Task: estimate the LAK + Boltzmann transport with a constant relaxation time result for YNiSn (space group Pnma, no. 62) (at the r2SCAN equilibrium geometry, lattice constants ordered b < a < c) (remark: the same calculation in r2SCAN missed its lab check on Hall coefficients for a constant mean free path; so anisotropic that a polycrystal's value can lie far from the mean).
Answer: ordinary Hall coefficient R0 at 295 K in a weak field parallel to a (negative for electron-like carriers) 7.41 ×10⁻¹⁰ m³/C, ordinary Hall effect (OHE) coefficient in a weak b-axis magnetic field at 295 K (negative for electrons) -0.422 ×10⁻¹⁰ m³/C, low-field ordinary Hall coefficient RH at 295 K for B ∥ c 3.89 ×10⁻¹⁰ m³/C and direction-averaged ordinary low-field Hall coefficient RH at 295 K (negative for electrons) 3.62 ×10⁻¹⁰ m³/C

Task: estimate the rev-vdW-DF2 result for H₂* dissociation to 2 H* on Cp/Rh(111) at 1.3 Cp/nm² (slab cell with a surface area of 1.57 nm²) (remark: this method missed its lab check on clean surfaces' barriers; the clean surface's cell may differ in width).
Answer: transition-state energy relative to that on the clean surface, both referenced to the gas phase 0.05 eV

Task: estimate the r2SCAN+rVV10 result for the reaction Si-O + H2O → Si-OH + H-O of one molecule with one Si-O bond in amorphous-phase Si₂N₂O (TS structure, for one Si–O bond (1.63 Å, Si–O–Si angle 122°) chosen for a low-lying TS, with 3 O and 1 N around the attacked Si and 2 Si around the leaving O) (remark: a learned potential made the glass; the attacked bond doesn't fully break).
Answer: imaginary vibrational frequency with the remaining glass atoms frozen 1044 1/cm, d(Si–O) between the attacked and leaving atoms 1.84 Å, internuclear distance r between the attacked silicon and the oxygen of the attacking molecule 1.77 Å, distance between the O of the molecule and the transferred H 1.22 Å and separation between the departing oxygen and the hydrogen being transferred 1.22 Å

Q: What does optB86b-vdW on r2SCAN geometries give for Au migration by the interstitial mechanism in Ti5Si3 (space group P63/mcm) (remark: not checked against measurements)?
A: The Em along [001] is 0.59 eV, the upper limit on the migration energy for diffusion in all three dimensions is 3.64 eV, the E_sol of Au at the highest saddle point (μ_Au = E_bulk) is 1.68 eV, the relative energy of the true interstitial configuration, referenced to the most stable configuration with the atom on a host site is 0.47 eV and the direct interstitial hopping barrier (no intermediate substitutional configuration) is 0.12 eV.